First-principles data

PBEsol on r2SCAN+rVV10 geometries run on ferroelectric orthorhombic (Pca2_1) Hf0.5Zr0.5O2(001) sandwiched between short-circuited Co-terminated CoSi2(001) electrodes, t = 8 cation layers, ordered alloy, fluorite CoSi2 strain-matched to the film, abrupt monodomain model, P = 0 for cubic fluorite (remark: the same calculation in HSE06 missed its lab check; the electrode is strained by up to 5.1%) finished: electron injection barrier at the electrode from which the polarization points away = 1.38 eV, Schottky barrier for electrons ΦBn (P toward the contact) = 2.44 eV, Φp (P pointing away from the interface) = 2.68 eV, hole Schottky barrier height with polarization pointing toward the interface = 1.62 eV
rev-vdW-DF2 run on BH3 adsorbed on bare Ir(111), coverage 0.98 per nm², intact (remark: the same calculation in r2SCAN+rVV10 missed its lab check; counts from the monomer, though the vapour can be largely dimers; at best metastable, as a reacted form is lower in r2SCAN+rVV10) finished: adsorption energy, negative when adsorption is favourable = -2.62 eV
PBEsol (partly with r2SCAN force constants) + T-matrix and Boltzmann transport run on beta-Ga2O3, vacant Ga lattice site, Ga tetrahedral site, q = -3, defect density 1e20 cm⁻³, without phonon–carrier scattering (remark: the same calculation in r2SCAN missed its lab check on dopants that give free carriers; the defect's scattering is probably a little low; the change in the bonds probably reaches beyond the atoms calculated; the longest shear waves are probably too slow; a lower structure may have been missed; this charge state may not be the stable one) finished: average phonon-defect scattering rate at 1 THz = 1.9 ns⁻¹
ωB97X-D3(BJ) run on transition state of the gas-phase protolysis Al(CH3CH(CH3)O)(CH3)2 + HCOOH → Al(CH3CH(CH3)O)(HCOO)(CH3) + CH4, along the singlet reaction coordinate finished: distance between the H and C atoms of the bond being made = 1.50 Å, Mayer bond order (MBO) of the H–C bond being formed = 0.38